First-principles data

Crystal	Symmetry	System	Theory	Remark	Result
tetragonal Zr5Ni2Ag	#115	-	r2SCAN	-	density of states within about 0.2 eV of the Fermi energy 0.798 states/eV per atom
tetragonal AuCu2Ag	#123	-	PET-OMat-S (machine-learned potential)	-	elastic modulus C44 59.05 GPa; VRH Poisson's ratio 0.380; longitudinal wave velocity of the polycrystalline aggregate 3.720 km/s; v_t (polycrystal) 1.636 km/s; θ_D from the mean sound velocity 223.9 K
tetragonal HfTiPt9In	#139	-	LDA (VWN)	-	density of states within about 0.4 eV of the Fermi energy 0.417 states/eV per atom
tetragonal BaPtHgGa2	#119	-	vdW-DF2	doubtful: it relaxed to a cell whose proportions differ from the given one's by over 8%	volume per atom 27.3 Å^3/atom
hexagonal Mn5Pt	#189	-	HSE06	-	density of states within about 0.2 eV of the Fermi energy 0.847 states/eV per atom; elastic modulus C11 318.6 GPa; elastic modulus C12 376.7 GPa; elastic modulus C13 230.4 GPa; elastic modulus C33 588.1 GPa; elastic modulus C44 137.4 GPa
MgAl2Se4	Ama2	-	PBEsol	-	harmonic average of the effective mass of holes over crystal directions 0.782 m0; energy relative to the I-4 ordering 36.45 meV atom⁻¹
CBr3F	Pnma	at 6 GPa	HSE06+D3	-	lattice parameter a 7.618 Å; lattice constant b 8.947 Å; unit cell dimension c 5.956 Å; volumetric mass density 4.430 g/cc; average nearest-neighbor distance 1.682 Å
KHgS	C2/m	-	PBEsol	-	lattice parameter a 10.94 Å; lattice constant b 4.251 Å; unit cell dimension c 7.222 Å; volumetric mass density 5.471 g/cc; average nearest-neighbor distance 2.824 Å; angle β between the conventional lattice vectors a and c 100.7 °
cubic Li2ScRuO6	#225	-	PBEsol	-	enthalpy of formation -1.72 eV atom⁻¹
orthorhombic HfO3	#63	under biaxial strain of +1% in the (010) plane	HSE06+D3(BJ)	-	strong-absorption onset (α = 10 μm⁻¹) 7.973 eV; reflectivity R(λ = 589 nm) 9.575 %; RI at 589 nm 1.896; optical extinction coefficient at a wavelength of 589 nm 0.000; RI at 193 nm 2.186; optical extinction coefficient at a wavelength of 193 nm 0.024
monoclinic Cd2Hg3S2Se3	#8	under biaxial strain of -3.6% in the (100) plane	r2SCAN	-	volume per atom 27.0 Å^3/atom
V4Mo	R-3m	-	optPBE-vdW	-	density of states within about 0.2 eV of the Fermi energy 1.446 states/eV per atom